Simulation summary

AM05 predicts that BaSrCaF6 (Imm2) (remark: doubtful: it includes the strain energy of another functional's geometry) has a formation energy of -3.9 eV per atom.
OFR2 gives SnGe5 (Imm2, No. 44) a formation energy of 0.0 eV per atom.
PET-OMat-S (machine-learned potential) gives ScLa2Ga3 (P4/mmm, No. 123) a formation energy of -0.6 eV per atom.
SCAN predicts that In4NP2Sb (P3m1) (remark: doubtful: it includes the strain energy of another functional's geometry) has a formation energy of 0.0 eV per atom.
PBEsol gives Zr2Zn2AlIn3 (Fmmm, No. 69) a formation energy of -0.3 eV per atom.
SG4 predicts that CuScSe2 (I-42d) has a formation energy of -0.9 eV per atom.
HSE06 gives SrYPt2 (Amm2, No. 38) (remark: doubtful: it includes the strain energy of another functional's geometry) a formation energy of -1.0 eV per atom.
PET-OMat-S (machine-learned potential) predicts that InAl3NSb3 (R3m, No. 160) has a formation energy of -0.1 eV per atom.
MACE-MPA-0 (machine-learned potential) gives W3C2 (R-3c, No. 167) a formation energy of 0.0 eV per atom.
vdW-DF-cx gives Hf2TaC3 (I4/mmm, No. 139) (remark: doubtful: it includes the strain energy of another functional's geometry) a formation energy of -1.0 eV per atom.
PBEsol gives MgGeSe2 (R-3m, No. 166) a formation energy of -0.7 eV per atom.
r2SCAN predicts that RbCdIrH6 (F-43m, No. 216) has a formation energy of -0.1 eV per atom.
HSE06 predicts that NaLuRuH6 (F-43m, No. 216) (remark: doubtful: it includes the strain energy of another functional's geometry) has a formation energy of -0.6 eV per atom.
PBEsol gives TaW3 (Cmcm, No. 63) a formation energy of -0.1 eV per atom.
PET-OMAD-S (machine-learned potential) predicts that Mg3SSe2 (Immm, No. 71) has a formation energy of -1.3 eV per atom.
LDA predicts that AgGa2AsSe2 (I-4m2) has a formation energy of -0.3 eV per atom.